First-principles data

BaSrLa2Se6 (space group #8) by r²SCAN (remark: doubtful) -> directionally averaged hole effective mass (harmonic mean) 1.189 mₑ